Simulation summary

crystal & space group & system & functional & remark & result \\
\hline
double perovskite NbScSr$_{2}$O$_{6}$ & P2$_{1}$/c, No. 14 & (010) surface plane, 5.7 Å film & HSE06 & - & specific surface energy 1.06 J/m² \\
V2CoNi2Si4 & P3m1 & neutral Ni vacancy (next to 7 Si and 1 V), 36-atom cell, from the pure elements & mBEEF & doubtful: it includes the strain energy of another functional's geometry & E$_{form}$ 2.89 eV \\